Simulation summary

compound, space group, functional, ΔEf [eV/atom]
Cd2Cl3Br, Pmm2, DFT (LDA), -1.17
ZnCd3S4, I-42m, MACE-MPA-0 (machine-learned potential), -0.68
Mg6RhAg, I4/mmm, BLYP, -0.27
Mg4HgSe2Te3, Imm2, r2SCAN+rVV10, -1.00